Calculated properties

When a C atom (bonded to H, 2 C and Sc, and to Cu of the surface) of intact adsorbed ScCp3 on pristine copper (111) substrate (coverage 1.14 per nm²) is calculated with PBEsol ΔSCF on r2SCAN+rVV10 geometries (remark: not checked against measurements; partly dissociated, with a bond stretched by over 18%), the core-level C 1s binding-energy shift (relative to C bonded to H, 2 C and Sc in gaseous ScCp3, after adding the adsorbate-free surface's work function) is -0.58 eV.
When C on O's site next to Sr on Hf's site in monoclinic HfO2 in P21/c (charge +2, on the O site with 3 Hf at 2.04 to 2.14 Å, atom: C with 2 O at 1.30 to 1.35 Å and 2 Hf at 2.38 to 2.58 Å, part of the defect) is calculated with r2SCAN ΔSCF (remark: such values missed their lab check; less sure, as charge may have moved towards the hole), the core-level C 1s binding-energy shift (relative to interstitial C at charge +4) is -3.60 eV and the final-state (screening) part of the C 1s shift (relative to interstitial C at charge +4) is -0.45 eV.
We ran r2SCAN ΔSCF on r2SCAN+rVV10 geometries on a C atom (in C3H9Si; bonded to 3 H and Si; one of 3 alike) of the adsorbed product of the step C-H* + SiMe3(NMe2) → C-SiMe3* + HNMe2 on diamond(111), with one H on each top C atom (coverage 1.14 per nm²) (remark: not checked against measurements; the product may have lower forms) and found that its core-level C 1s binding-energy shift (relative to C bonded to 3 H and Si in gaseous SiMe3(NMe2)) is -1.33 eV, its initial-state part of the C 1s shift (relative to C bonded to 3 H and Si in gaseous SiMe3(NMe2)) is 0.12 eV and its final-state (screening) part of the C 1s shift (relative to C bonded to 3 H and Si in gaseous SiMe3(NMe2)) is -1.45 eV.
We ran r2SCAN ΔSCF on r2SCAN+rVV10 geometries on a C atom (in C7H9Mn; bonded to 2 H and 2 C) of the adsorbed product of the step O-H* + Mn(EtCp)2 → O-Mn(EtCp)* + EtCpH on α-cristobalite SiO2(101) with 4.9 single silanols per nm² (coverage 0.61 per nm²) (remark: not checked against measurements; the free molecule's spin state is unsure; the product may have lower forms) and found that its core-level C 1s binding-energy shift (relative to C bonded to 4 H in gaseous CH4) is -0.77 eV, its initial-state part of the C 1s shift (relative to C bonded to 4 H in gaseous CH4) is 0.77 eV and its final-state (screening) part of the C 1s shift (relative to C bonded to 4 H in gaseous CH4) is -1.54 eV.